Computed values

With r2SCAN, we obtain for a P substitutional on C in Sc3InC (space group R-3m) (1/7 substitution) a density of states within about 0.4 eV of the Fermi level of 0.264 states/eV per atom.